DFT results

Q: What does PET-OMat-S (machine-learned potential) give for Ti₄Fe(100) surface in I4/m (7.1 Å thick)?
A: The E_surf is 1.96 J/m^2.

Q: What does PBEsol give for the (001) surface of La2NiAgZn in P21/m (13.8 Å film)?
A: The E_surf is 0.81 J/m^2.

Q: What does PET-OMat-S (machine-learned potential) give for the (10-10) surface of GaAl2P3 in P31m (5.8 Å film)?
A: The E_surf is 0.77 J/m^2.

Q: What does LDA give for AuCu₃In(001) surface in Imma (12.7 Å thick) (remark: doubtful: it includes the strain energy of another functional's geometry)?
A: The E_surf is 1.72 J/m^2.

Task: estimate the MS-B86bl result for RhSn(11-20) surface in P6₃/mmc (7.8 Å thick) (remark: doubtful: it includes the strain energy of another functional's geometry).
Answer: E_surf 1.39 J/m^2

Task: estimate the PBEsol result for Ni₈Ga₂Sb(001) surface in C2/m (16.4 Å thick).
Answer: E_surf 2.19 J/m^2

Task: estimate the PBEsol result for NpSe(110) surface in Fm-3m (12.1 Å thick).
Answer: E_surf 1.29 J/m^2

Task: estimate the r2SCAN result for Ti₂CrZn(110) surface in P4/mmm (10.8 Å thick).
Answer: E_surf 2.30 J/m^2

Q: What does LDA give for SrScCuTe₃(010) surface in P2₁/m (10.5 Å thick) (remark: doubtful: it includes the strain energy of another functional's geometry)?
A: The E_surf is 0.69 J/m^2.

Q: What does r2SCAN give for ScPt₅Zn₄(110) surface in P4/mmm (6.1 Å thick)?
A: The E_surf is 1.59 J/m^2.

Q: What does WC give for the (110) surface of Sc4Zr5 in I4/mmm (13.5 Å film) (remark: doubtful: it includes the strain energy of another functional's geometry)?
A: The E_surf is 1.24 J/m^2.

Task: estimate the LDA result for CaSnO₃(10-11) surface in R-3 (13.6 Å thick) (remark: doubtful: it includes the strain energy of another functional's geometry).
Answer: E_surf 1.57 J/m^2

Q: What does SevenNet-0 (machine-learned potential) give for Pt₃Cu₄(001) surface in I4/mmm (12.1 Å thick)?
A: The E_surf is 1.56 J/m^2.

Task: estimate the optB88-vdW result for Mg₂SiO₄(010) surface in Fddd (4.7 Å thick) (remark: doubtful: it includes the strain energy of another functional's geometry).
Answer: E_surf 0.92 J/m^2

Q: What does r2SCAN give for IrSbAs(001) surface in P2₁/c (11.7 Å thick)?
A: The E_surf is 1.26 J/m^2.

Q: What does r2SCAN give for YSc₂InN₄(110) surface in Imma (4.6 Å thick)?
A: The E_surf is 1.08 J/m^2.